Calculated properties

| crystal | symmetry | functional | average interband ε₂ between 800 and 2500 nm |
|---|---|---|---|
| Pd3Au2Sn | Cmmm | r²SCAN | 31 |
| Rh2TiMg | P4/mmm | r²SCAN | 42 |
| Al2Ir2Co2MnZr | P-4m2 | r²SCAN | 19 |
| InPt6Pd5 | Immm | r²SCAN | 58 |
| GaLa4Te2Se | P2/m | r2SCAN+rVV10 | 17 |
| SnRu5Sc6 | Immm | r²SCAN | 43 |
| Sn4RhY2 | Amm2 | r²SCAN | 29 |
| TiNb3Ga2C2 | P3m1 | r²SCAN | 32 |